Simulation summary

We ran DFT-r2SCAN on Gd3GaS6 (space group Cmc21) and found that its hole mass (along a) is 0.81 m_e, its hole mass (along c) is 0.84 m_e and its hole mass (along b) is 22 m_e.

We ran DFT-r2SCAN on the radium rhodium oxide Ra<sub>2</sub>Rh<sub>3</sub>O<sub>8</sub> (space group P-1, no. 2) and found that its hole mass (at 18° from a) is 3.4 m_e, its hole mass (at 18° from b) is 4.0 m_e and its hole mass (at 6° from the normal to the ab plane) is 6.7 m_e.